Simulation summary

We ran rev-vdW-DF2 on HCHO on MeCp-covered Ru(0001) (MeCp coverage 1.9 nm⁻²) (lateral cell area: 1.59 nm²) (remark: this method missed its lab check on clean surfaces) and found that its adsorption energy ΔE_ads (exothermic negative) is -1.44 eV.
When the reactant complex of the gas-phase ligand exchange Co(acac)2 + AlH(CH3)2 → CoH(acac) + Al(acac)(CH3)2 (quartet; acac: acetylacetonate) is calculated with ωB97M-V//ωB97X-D3(BJ) (remark: not checked against measurements), the relative enthalpy at 298 K (vs. separated reactants) is -98.5 kJ/mol.
We ran r2SCAN + T-matrix and Boltzmann transport on a Pt interstitial in 4H-SiC [P6_3mc, no. 186] (4H, charge q = 0, isotropic average) (remark: this method missed its lab check) and found that its defect concentration for a 10% reduction in lattice thermal conductivity at 300 K is 8.6e+17 cm^-3 and its defect concentration for a 50% reduction in lattice thermal conductivity at 300 K is 1.6e+19 cm^-3.
When the reaction of SnCl2 with SiH2Cl2 to form Sn(SiHCl2)Cl and HCl in the gas phase is calculated with PW6B95-D3(BJ)//ωB97X-D3(BJ) (remark: not checked against measurements), the ΔrH(298 K) is 125.7 kJ/mol.